formula; space group; method; result
At1 Bi1 Br4; No. 15; r²SCAN+rVV10; "average Bader volume of Bi 22.0 Å3; average Bader volume of At 46.7 Å3; average Bader volume of Br 37.1 Å3"
Mn1 V6 W5; No. 71; DFT-r2SCAN; bulk resistivity times mean free path along the axis where the product is largest 18.8 ×10⁻¹⁶ Ω m²
Ba1 Ga2 Ge1 Zn1; No. 44; DFT-r2SCAN; "interband part of Im ε(ω) at a photon energy of 3 eV 19; interband part of Im ε(ω) at a photon energy of 5 eV 6.3"
Ba1 F11 Hf2; No. 72; DFT-r2SCAN; total spin magnetization with SOC 1.00 μB per formula unit
beta-OsP₄; -; DFT-r2SCAN; "average QTAIM charge of Os 0.15 e; average QTAIM charge of P -0.04 e"
Ga3 Hf1 Ir4 Y2; No. 115; DFT-r2SCAN; "Ir–Ga nearest-neighbor distance 2.47 Å; Hf–Ir nearest-neighbor distance 2.62 Å; Y–Ga nearest-neighbor distance 3.12 Å"
RbHgPuSe3; Cmcm; r²SCAN+rVV10; volume 30.1 Å³/atom
C₁₂H₈IN₃; No. 2; r²SCAN+rVV10 shifted to the HSE06 gap; "direct absorption onset at α = 1 μm⁻¹ 3.84 eV; theoretical absorption onset relative to the band gap 0.08 eV; direct absorption onset at α = 10 μm⁻¹ 4.11 eV; α_dir(589 nm) 0.00 per μm; photovoltaic efficiency limit of a 0.5 μm film from direct optical transitions 0.2 %"